Relaxed structures from a DFT study of Ta on Si's site at the C core of the Frank partial of vacancy type in SiC (P63mc)

They can include metastable forms and reference structures, such as a clean host or a free molecule. Learned potentials proposed many of the starting structures, and made any amorphous part.

The defect in the dipole's cell (C360Si359Ta, charge -1), relaxed in r2SCAN with forces of up to 0.15 eV/Å left:
720
Lattice="15.9459 -19.0004 0.0069 16.0182 19.0004 0.1043 0 0 12.3107" pbc="T T T"
Si 21.263 -10.873 0.045
Si 19.473 -8.427 0.047
C 14.196 -6.488 0.043
C 21.252 -8.99 0.052
Si 24.8 -8.029 0.066
C 19.48 -6.543 0.063
Si 15.983 -5.928 0.058
Si 21.237 -5.857 0.067
C 16.029 -4.059 0.086
C 21.251 -3.997 0.08
C 10.71 -3.715 0.054
Si 17.796 -3.434 0.088
Si 12.551 -3.341 0.086
C 17.867 -1.564 0.113
Si 16.132 -0.934 0.127
Si 21.351 -0.9 0.106
C 16.11 0.93 0.148
Si 19.526 1.543 0.14
C 8.989 2.881 0.114
C 14.288 3.41 0.138
C 19.487 3.418 0.116
Si 10.743 3.759 0.137
Si 21.256 3.966 0.108
Si 16.032 4.055 0.124
C 10.691 5.613 0.107
Si 7.121 5.769 0.064
C 21.277 5.838 0.093
C 16.008 5.929 0.105
Si 12.463 6.382 0.106
Si 17.774 6.564 0.098
C 7.128 7.667 0.063
C 12.469 8.258 0.09
C 17.768 8.459 0.084
Si 10.663 8.693 0.083
Si 15.993 9.076 0.085
C 10.664 10.57 0.068
C 12.689 -1.513 0.159
Si 10.982 -0.876 0.2
C 21.241 0.919 0.162
Si 14.383 1.55 0.172
C 11.044 0.916 0.258
Si 9.241 1.043 0.324
Ta 6.433 0.311 1.108
C 7.998 -3.345 1.414
Si 4.446 -2.338 1.443
C 4.444 -0.401 1.406
C 16.787 -16.752 1.493
C 18.62 -14.195 1.533
C 13.239 -14.036 1.52
Si 15.031 -13.488 1.528
C 15.046 -11.568 1.55
C 9.733 -11.103 1.528
Si 13.287 -10.824 1.543
C 7.946 -8.397 1.507
Si 11.515 -8.153 1.542
C 6.165 -5.689 1.486
Si 7.972 -5.253 1.469
C 2.623 -2.92 1.465
Si 0.781 0.324 1.458
C 25.289 0.464 1.531
C 6.368 2.437 1.522
Si 2.659 2.884 1.491
Si 20.4 -13.497 1.56
C 20.402 -11.576 1.578
Si 18.606 -10.988 1.566
C 18.598 -9.091 1.58
C 13.268 -8.93 1.556
C 23.925 -8.74 1.604
Si 16.829 -8.453 1.575
Si 22.119 -8.296 1.596
C 16.844 -6.565 1.595
C 22.118 -6.433 1.605
C 11.52 -6.269 1.554
Si 18.611 -5.931 1.603
Si 13.341 -5.835 1.584
Si 23.866 -5.699 1.605
C 18.644 -4.062 1.623
C 13.396 -3.984 1.621
C 23.843 -3.886 1.607
Si 15.183 -3.417 1.629
Si 20.398 -3.397 1.623
Si 9.815 -3.026 1.592
Si 25.488 -2.953 1.605
C 29.113 -2.933 1.595
C 20.484 -1.544 1.643
Si 24.218 -1.07 1.59
C 30.901 -0.307 1.579
Si 27.188 0.526 1.572
C 27.375 2.521 1.6
Si 29.186 3.024 1.604
C 22.096 3.349 1.647
Si 8.052 3.372 1.633
Si 23.883 3.781 1.604
C 8.041 5.255 1.617
C 23.936 5.639 1.612
C 13.37 5.843 1.649
C 18.64 5.927 1.639
Si 25.755 5.993 1.621
Si 9.785 6.119 1.639
Si 15.128 6.536 1.643
Si 20.421 6.492 1.631
C 9.801 7.994 1.625
Si 7.984 8.388 1.606
C 15.123 8.423 1.627
C 20.418 8.381 1.62
Si 23.995 8.708 1.618
Si 13.331 8.947 1.627
Si 18.658 9.067 1.621
C 13.319 10.845 1.612
C 18.641 10.968 1.609
Si 11.511 11.31 1.607
Si 22.202 11.397 1.607
Si 16.857 11.627 1.608
C 11.496 13.222 1.6
C 16.839 13.548 1.596
Si 13.216 14.095 1.597
Si 18.634 14.158 1.589
Si 14.97 16.755 1.581
C 15.27 -1.554 1.666
Si 13.547 -0.916 1.694
Si 18.73 -0.933 1.652
C 13.553 0.926 1.722
C 18.672 0.928 1.677
Si 22.189 1.482 1.716
Si 16.949 1.56 1.682
C 11.674 3.323 1.687
C 16.889 3.438 1.664
Si 13.411 3.993 1.674
Si 18.644 4.047 1.654
C 9.918 -1.18 1.752
Si 11.821 1.51 1.778
C 8.707 -0.089 2.006
C 7.279 -0.651 2.648
Si 7.179 -2.585 2.929
C 14.047 -16.692 3.035
Si 15.87 -16.098 3.038
Si 8.849 -7.866 3.047
C 8.834 -5.963 3.026
Si 5.308 -4.974 3.02
C 5.341 -3.025 2.989
C 1.705 -0.327 2.989
Si 3.533 0.301 2.955
C 3.588 2.242 3.019
C 15.917 -14.171 3.063
Si 17.71 -13.551 3.075
Si 12.383 -13.3 3.062
C 17.719 -11.633 3.099
C 12.388 -11.383 3.079
Si 15.942 -10.967 3.093
Si 21.263 -10.872 3.127
Si 10.638 -10.578 3.069
C 15.936 -9.072 3.108
C 21.252 -8.989 3.13
C 10.602 -8.682 3.075
Si 14.179 -8.366 3.101
Si 19.473 -8.427 3.125
Si 24.8 -8.029 3.145
C 14.196 -6.488 3.121
C 19.481 -6.543 3.14
C 24.801 -6.163 3.144
Si 15.983 -5.928 3.136
Si 21.237 -5.857 3.145
Si 10.661 -5.58 3.091
Si 26.52 -5.25 3.145
C 10.704 -3.709 3.131
Si 22.991 -3.304 3.146
C 26.491 -3.326 3.143
Si 28.159 -2.323 3.133
C 23.15 -1.418 3.14
C 28.079 -0.271 3.116
Si 29.958 0.353 3.121
Si 24.457 1.26 3.051
Si 5.392 2.962 3.059
C 24.71 3.098 3.133
Si 26.542 3.316 3.143
C 5.375 4.905 3.099
Si 7.118 5.769 3.148
C 7.127 7.668 3.144
C 10.664 10.57 3.147
C 21.303 10.835 3.148
Si 14.174 11.555 3.148
Si 19.537 11.572 3.146
C 14.147 13.494 3.138
C 19.525 13.494 3.131
Si 15.926 14.185 3.133
C 15.903 16.113 3.121
Si 17.721 16.744 3.107
C 16.029 -4.059 3.163
C 21.252 -3.998 3.158
Si 17.796 -3.434 3.165
Si 12.547 -3.339 3.162
C 17.866 -1.564 3.19
C 12.672 -1.51 3.23
Si 16.13 -0.934 3.204
Si 21.351 -0.9 3.184
C 16.108 0.93 3.224
C 21.241 0.918 3.239
Si 19.527 1.543 3.217
Si 14.381 1.55 3.249
C 8.98 2.875 3.187
C 14.288 3.41 3.215
C 19.487 3.418 3.193
Si 10.733 3.756 3.216
Si 21.256 3.966 3.185
Si 16.032 4.055 3.202
C 26.608 5.248 3.159
C 10.689 5.612 3.184
C 21.277 5.838 3.171
C 16.008 5.929 3.183
Si 23.078 6.312 3.154
Si 12.461 6.381 3.185
Si 17.774 6.564 3.176
C 23.077 8.194 3.156
C 12.469 8.257 3.169
C 17.768 8.459 3.163
Si 10.663 8.693 3.163
Si 21.323 8.94 3.157
Si 15.993 9.075 3.164
C 15.974 10.978 3.151
Si 10.96 -0.876 3.278
C 11.013 0.914 3.331
Si 9.199 1.03 3.441
Si 6.288 0.254 4.334
C 7.998 -3.347 4.498
C 2.625 -2.908 4.541
Si 4.448 -2.319 4.516
C 4.468 -0.362 4.454
Si 0.775 0.323 4.537
C 16.784 -16.752 4.571
C 18.618 -14.195 4.611
C 13.238 -14.036 4.598
Si 15.031 -13.488 4.606
Si 20.398 -13.497 4.641
C 15.045 -11.568 4.627
C 9.733 -11.103 4.605
Si 18.605 -10.988 4.645
Si 13.287 -10.824 4.621
C 13.267 -8.93 4.634
C 7.946 -8.397 4.586
Si 11.515 -8.153 4.619
C 11.52 -6.267 4.631
C 6.164 -5.69 4.564
Si 7.971 -5.252 4.551
C 25.289 0.464 4.609
Si 27.187 0.526 4.65
C 6.336 2.298 4.569
Si 2.657 2.883 4.567
C 20.4 -11.575 4.66
C 18.598 -9.091 4.658
C 23.925 -8.741 4.682
Si 16.829 -8.453 4.653
Si 22.119 -8.297 4.674
C 16.844 -6.566 4.672
C 22.118 -6.433 4.683
Si 18.611 -5.932 4.681
Si 13.34 -5.834 4.66
Si 23.866 -5.7 4.683
C 18.645 -4.063 4.7
C 13.395 -3.983 4.696
C 23.842 -3.886 4.684
Si 15.182 -3.417 4.705
Si 20.398 -3.397 4.7
Si 9.815 -3.021 4.677
Si 25.488 -2.953 4.683
C 29.112 -2.933 4.673
C 15.266 -1.553 4.74
C 20.485 -1.544 4.72
Si 24.218 -1.07 4.667
Si 18.731 -0.933 4.729
C 30.897 -0.307 4.659
C 27.375 2.521 4.678
Si 29.186 3.024 4.682
Si 8.034 3.318 4.707
C 22.096 3.349 4.725
C 16.889 3.438 4.741
Si 23.883 3.781 4.681
Si 18.644 4.047 4.732
C 8.028 5.226 4.694
C 23.936 5.639 4.689
C 13.369 5.842 4.726
C 18.64 5.927 4.717
Si 25.755 5.993 4.699
Si 9.779 6.107 4.717
Si 15.127 6.536 4.72
Si 20.421 6.492 4.709
C 9.798 7.987 4.702
Si 7.984 8.386 4.685
C 15.122 8.422 4.706
C 20.417 8.381 4.698
Si 23.994 8.708 4.696
Si 13.331 8.946 4.705
Si 18.657 9.067 4.699
C 13.319 10.844 4.69
C 18.641 10.968 4.688
Si 11.511 11.31 4.685
Si 22.202 11.397 4.686
Si 16.858 11.628 4.687
C 11.495 13.222 4.678
C 16.841 13.551 4.674
Si 13.216 14.094 4.675
Si 18.636 14.164 4.666
Si 14.968 16.755 4.66
Si 13.541 -0.916 4.767
C 13.548 0.926 4.794
C 18.672 0.928 4.754
Si 11.812 1.504 4.848
Si 22.189 1.482 4.794
Si 16.949 1.56 4.758
C 11.672 3.32 4.762
Si 13.408 3.991 4.751
C 9.933 -1.182 4.851
C 8.748 -0.069 5.092
C 7.271 -0.562 5.663
Si 7.175 -2.523 5.981
Si 3.546 0.306 6.026
C 14.046 -16.692 6.114
Si 15.87 -16.098 6.116
C 15.916 -14.171 6.141
Si 12.383 -13.3 6.14
Si 10.638 -10.578 6.147
Si 8.849 -7.865 6.125
C 8.836 -5.963 6.103
Si 5.312 -4.961 6.095
C 5.344 -3.01 6.06
C 1.714 -0.327 6.062
Si 24.457 1.26 6.128
C 3.583 2.239 6.097
Si 5.392 2.919 6.122
Si 17.71 -13.553 6.153
C 17.719 -11.634 6.177
C 12.388 -11.383 6.156
Si 15.942 -10.968 6.171
Si 21.264 -10.875 6.204
C 15.937 -9.072 6.186
C 21.253 -8.991 6.208
C 10.603 -8.682 6.152
Si 14.179 -8.367 6.178
Si 19.473 -8.428 6.202
Si 24.8 -8.03 6.223
C 14.197 -6.488 6.197
C 19.481 -6.544 6.218
C 24.801 -6.164 6.222
Si 15.983 -5.928 6.212
Si 21.237 -5.857 6.223
Si 10.663 -5.58 6.169
Si 26.52 -5.25 6.223
C 16.029 -4.059 6.239
C 21.251 -3.998 6.236
C 10.708 -3.712 6.209
Si 17.796 -3.434 6.242
Si 12.55 -3.339 6.24
Si 22.991 -3.304 6.223
C 26.491 -3.327 6.221
Si 28.158 -2.323 6.211
C 23.15 -1.418 6.217
C 28.079 -0.271 6.195
Si 29.957 0.353 6.2
C 24.709 3.098 6.211
Si 26.542 3.316 6.221
C 5.381 4.878 6.166
C 26.608 5.248 6.237
Si 7.116 5.755 6.223
C 21.277 5.838 6.249
Si 23.078 6.312 6.232
C 7.128 7.659 6.221
C 23.077 8.194 6.234
C 12.468 8.256 6.246
C 17.768 8.459 6.241
Si 10.662 8.69 6.24
Si 21.323 8.94 6.235
Si 15.993 9.076 6.241
C 10.664 10.568 6.225
C 21.304 10.836 6.226
C 15.974 10.979 6.228
Si 14.175 11.556 6.226
Si 19.539 11.576 6.223
C 14.148 13.495 6.215
C 19.529 13.5 6.208
Si 15.927 14.186 6.211
C 15.905 16.115 6.198
Si 17.723 16.747 6.185
C 17.866 -1.564 6.265
C 12.683 -1.512 6.311
Si 16.131 -0.934 6.278
Si 21.351 -0.9 6.261
C 16.108 0.93 6.299
C 21.241 0.918 6.317
Si 14.38 1.55 6.322
Si 19.526 1.543 6.295
C 8.982 2.867 6.266
C 14.287 3.41 6.291
C 19.487 3.418 6.271
Si 10.732 3.751 6.292
Si 21.256 3.966 6.263
Si 16.032 4.054 6.279
C 10.687 5.607 6.261
C 16.008 5.929 6.261
Si 12.46 6.379 6.262
Si 17.774 6.564 6.254
Si 10.975 -0.873 6.359
C 11.031 0.916 6.415
Si 9.216 1.025 6.523
Si 6.34 0.236 7.375
C 4.489 -0.359 7.522
C 16.785 -16.753 7.65
C 6.167 -5.683 7.639
Si 7.972 -5.239 7.621
C 8 -3.326 7.56
C 2.63 -2.905 7.619
Si 4.454 -2.313 7.59
Si 0.783 0.323 7.614
C 6.346 2.288 7.646
Si 2.658 2.88 7.645
C 18.619 -14.198 7.689
C 13.238 -14.036 7.676
Si 15.03 -13.488 7.684
Si 20.404 -13.513 7.713
C 15.045 -11.568 7.705
C 20.403 -11.585 7.735
C 9.733 -11.103 7.683
Si 18.607 -10.992 7.722
Si 13.287 -10.824 7.699
C 18.599 -9.094 7.736
C 13.268 -8.93 7.711
Si 16.83 -8.454 7.731
C 7.945 -8.397 7.662
Si 11.516 -8.154 7.696
C 16.844 -6.566 7.749
C 11.522 -6.27 7.707
Si 13.342 -5.835 7.737
Si 24.218 -1.07 7.745
C 30.901 -0.307 7.736
C 25.288 0.465 7.687
Si 27.187 0.526 7.728
Si 18.638 14.167 7.744
Si 14.97 16.756 7.738
C 23.926 -8.743 7.759
Si 22.119 -8.297 7.751
C 22.118 -6.434 7.76
Si 18.611 -5.932 7.758
Si 23.866 -5.699 7.76
C 18.644 -4.063 7.778
C 13.399 -3.985 7.773
C 23.842 -3.886 7.762
Si 15.185 -3.418 7.782
Si 20.397 -3.397 7.778
Si 9.82 -3.019 7.751
Si 25.488 -2.953 7.761
C 29.113 -2.933 7.751
C 15.276 -1.554 7.817
C 20.484 -1.544 7.798
Si 13.554 -0.916 7.843
Si 18.73 -0.933 7.806
C 18.672 0.927 7.831
Si 16.948 1.56 7.835
C 27.375 2.521 7.755
Si 29.186 3.024 7.76
Si 8.035 3.313 7.782
C 11.675 3.322 7.839
C 22.096 3.349 7.803
C 16.889 3.438 7.818
Si 23.883 3.781 7.759
Si 13.41 3.992 7.828
Si 18.644 4.047 7.809
C 8.028 5.221 7.772
C 23.936 5.639 7.767
C 13.37 5.842 7.803
C 18.64 5.927 7.794
Si 25.755 5.993 7.777
Si 9.779 6.104 7.793
Si 15.128 6.536 7.798
Si 20.42 6.492 7.786
C 9.798 7.985 7.78
Si 7.983 8.383 7.761
C 15.123 8.423 7.783
C 20.417 8.381 7.776
Si 23.994 8.708 7.773
Si 13.331 8.946 7.782
Si 18.658 9.068 7.777
C 13.319 10.844 7.767
C 18.642 10.97 7.765
Si 11.511 11.309 7.762
Si 22.204 11.401 7.762
Si 16.859 11.629 7.764
C 11.496 13.221 7.755
C 16.843 13.553 7.751
Si 13.216 14.095 7.753
C 9.95 -1.184 7.93
C 13.56 0.926 7.872
Si 11.828 1.508 7.924
Si 22.189 1.482 7.872
C 8.76 -0.082 8.172
C 7.292 -0.572 8.731
C 5.35 -3.009 9.136
Si 7.184 -2.528 9.055
C 1.726 -0.326 9.14
Si 3.564 0.304 9.096
C 14.048 -16.692 9.191
Si 15.871 -16.098 9.193
C 15.917 -14.172 9.219
Si 17.71 -13.553 9.23
Si 12.383 -13.3 9.218
C 12.388 -11.383 9.234
Si 15.942 -10.968 9.248
Si 10.638 -10.578 9.224
C 10.603 -8.682 9.229
Si 8.85 -7.864 9.199
C 8.838 -5.962 9.174
Si 10.666 -5.583 9.244
Si 5.315 -4.96 9.172
Si 24.456 1.26 9.206
C 3.589 2.236 9.176
Si 5.399 2.91 9.196
C 5.385 4.873 9.245
C 17.719 -11.635 9.254
Si 21.265 -10.875 9.278
C 15.937 -9.072 9.264
C 21.253 -8.992 9.285
Si 14.179 -8.367 9.256
Si 19.474 -8.428 9.28
Si 24.8 -8.03 9.299
C 14.196 -6.488 9.275
C 19.481 -6.544 9.295
C 24.801 -6.164 9.299
Si 15.983 -5.928 9.291
Si 21.237 -5.857 9.3
Si 26.52 -5.25 9.3
C 16.029 -4.059 9.318
C 21.251 -3.998 9.313
C 10.715 -3.717 9.282
Si 17.796 -3.434 9.32
Si 12.556 -3.341 9.315
Si 22.991 -3.304 9.301
C 26.491 -3.326 9.298
Si 28.159 -2.322 9.289
C 17.867 -1.564 9.345
C 23.149 -1.418 9.295
Si 21.35 -0.9 9.339
C 28.08 -0.271 9.272
Si 29.96 0.353 9.277
C 8.987 2.865 9.344
C 24.709 3.098 9.289
Si 26.542 3.316 9.298
C 19.486 3.418 9.349
Si 21.255 3.966 9.341
C 26.608 5.248 9.315
C 10.688 5.608 9.339
Si 7.118 5.755 9.298
C 21.277 5.838 9.326
C 16.009 5.929 9.338
Si 23.078 6.313 9.31
Si 12.461 6.38 9.339
Si 17.774 6.564 9.331
C 7.128 7.659 9.298
C 23.077 8.194 9.311
C 12.469 8.256 9.324
C 17.768 8.459 9.318
Si 10.662 8.69 9.316
Si 21.323 8.941 9.312
Si 15.994 9.076 9.319
C 10.664 10.568 9.302
C 21.305 10.838 9.303
C 15.975 10.98 9.305
Si 14.175 11.556 9.303
Si 19.54 11.577 9.301
C 14.149 13.495 9.293
C 19.531 13.501 9.285
Si 15.929 14.187 9.288
C 15.908 16.116 9.276
Si 17.728 16.748 9.262
C 12.702 -1.516 9.385
Si 11.001 -0.875 9.427
Si 16.132 -0.934 9.358
C 16.111 0.929 9.379
C 21.24 0.918 9.395
Si 14.384 1.55 9.402
Si 19.525 1.543 9.372
C 14.288 3.41 9.37
Si 10.736 3.753 9.369
Si 16.032 4.055 9.357
C 11.049 0.916 9.488
Si 9.241 1.028 9.584
Si 6.365 0.218 10.434
C 8.014 -3.345 10.632
C 4.508 -0.362 10.602
C 16.789 -16.753 10.727
C 7.947 -8.396 10.739
C 6.169 -5.684 10.717
Si 7.978 -5.249 10.696
C 2.634 -2.905 10.697
Si 4.46 -2.319 10.667
Si 0.786 0.324 10.688
C 6.359 2.29 10.741
Si 2.662 2.881 10.722
C 18.62 -14.197 10.765
C 13.239 -14.036 10.753
Si 15.031 -13.488 10.761
Si 20.4 -13.501 10.784
C 15.045 -11.568 10.783
C 20.401 -11.579 10.808
C 9.733 -11.103 10.76
Si 18.606 -10.989 10.798
Si 13.287 -10.824 10.776
C 18.598 -9.092 10.813
C 13.268 -8.93 10.789
C 23.926 -8.741 10.836
Si 16.829 -8.453 10.808
Si 22.119 -8.297 10.828
Si 11.515 -8.154 10.774
C 16.844 -6.566 10.828
C 22.118 -6.433 10.838
C 11.521 -6.269 10.786
Si 18.611 -5.932 10.836
Si 13.341 -5.835 10.816
Si 23.866 -5.7 10.838
C 23.842 -3.886 10.84
Si 9.833 -3.029 10.821
Si 25.488 -2.953 10.838
C 29.114 -2.933 10.828
Si 24.218 -1.07 10.822
C 30.904 -0.306 10.812
C 25.289 0.464 10.764
Si 27.188 0.526 10.805
C 27.375 2.522 10.833
Si 29.186 3.024 10.838
Si 23.883 3.781 10.837
C 8.03 5.226 10.849
C 23.936 5.639 10.845
Si 7.984 8.386 10.837
C 13.319 10.845 10.844
C 18.642 10.97 10.842
Si 11.511 11.31 10.839
Si 22.204 11.4 10.839
Si 16.859 11.629 10.841
C 11.496 13.222 10.832
C 16.844 13.553 10.829
Si 13.217 14.095 10.83
Si 18.64 14.166 10.821
Si 14.972 16.756 10.815
C 18.644 -4.063 10.856
C 13.398 -3.984 10.854
Si 15.184 -3.418 10.861
Si 20.398 -3.398 10.856
C 15.274 -1.554 10.899
C 20.484 -1.544 10.876
Si 13.552 -0.918 10.926
Si 18.73 -0.933 10.885
C 18.672 0.927 10.91
Si 22.189 1.482 10.949
Si 16.949 1.56 10.915
Si 8.042 3.322 10.859
C 11.677 3.323 10.918
C 22.095 3.349 10.88
C 16.889 3.438 10.897
Si 13.412 3.993 10.906
Si 18.644 4.047 10.887
C 13.371 5.843 10.881
C 18.64 5.927 10.872
Si 25.755 5.993 10.854
Si 9.781 6.108 10.871
Si 15.129 6.536 10.875
Si 20.421 6.492 10.864
C 9.799 7.988 10.858
C 15.123 8.423 10.86
C 20.418 8.381 10.853
Si 23.995 8.709 10.851
Si 13.331 8.947 10.859
Si 18.658 9.068 10.854
C 9.989 -1.195 10.984
C 13.562 0.925 10.954
Si 11.832 1.51 11.001
C 8.813 -0.114 11.214
C 7.405 -0.628 11.745
Si 7.199 -2.563 12.128
Si 5.315 -4.965 12.25
C 5.354 -3.011 12.216
C 1.723 -0.327 12.216
Si 3.563 0.303 12.176
C 14.048 -16.692 12.268
Si 15.871 -16.098 12.27
C 15.918 -14.171 12.296
Si 17.711 -13.552 12.307
Si 12.383 -13.3 12.295
C 17.72 -11.633 12.332
C 12.388 -11.383 12.312
Si 15.942 -10.967 12.326
Si 10.638 -10.578 12.302
C 15.937 -9.072 12.341
C 10.603 -8.682 12.308
Si 14.179 -8.367 12.334
Si 8.849 -7.865 12.279
C 8.836 -5.963 12.256
Si 10.664 -5.583 12.325
C 28.081 -0.271 12.349
Si 24.458 1.26 12.284
C 3.596 2.242 12.257
Si 5.396 2.962 12.273
C 5.379 4.903 12.317
Si 17.728 16.743 12.34
C 24.801 -6.163 12.377
Si 26.52 -5.25 12.378
Si 22.991 -3.304 12.379
C 26.492 -3.326 12.376
Si 28.159 -2.322 12.366
C 23.15 -1.418 12.373
Si 29.96 0.353 12.354
C 24.71 3.098 12.366
Si 26.542 3.316 12.376
C 26.608 5.248 12.392
Si 23.078 6.313 12.387
C 23.077 8.195 12.389
Si 21.323 8.94 12.389
C 21.304 10.836 12.38
C 15.974 10.979 12.382
Si 14.175 11.556 12.381
Si 19.54 11.575 12.378
C 14.148 13.495 12.37
C 19.53 13.499 12.363
Si 15.928 14.186 12.366
C 15.907 16.115 12.353
